Compound  Case  Method  Remark  Bonded Ru–O distance [angstrom]  Smallest bonded Ru–Ru distance [angstrom]  Longest Ru–Ru bond length [angstrom]  Surface–adsorbate Ru–Cl bond length [angstrom]
O(2×2)/Ru(0001) surface with hcp-site O at 1/4 ML coverage  surface Ru atom (bonded to O and 9 Ru, and to Cl of the adsorbate; 1.1 Å below the adsorbate-free surface's top heavy atom; one of 2 alike) beside reacted MoCl5 (split into Cl4Mo (on Ru) and Cl (on Ru)), adsorption density 0.99 nm⁻²  r²SCAN+rVV10  other products may be lower  2.00  2.58  2.86  2.51